r2SCAN+rVV10 gives a surface Si atom (bonded to 4 O; 2.1 Å below the surface's top heavy atom; one of 2 alike) of non-crystalline SiO₂ carrying 4.1 Si-CH₃ terminations per nm² of surface (remark: one small patch, and a learned potential made the glass) a min. Si-O bond distance of 1.60 Å and a longest Si–O bond length of 1.65 Å.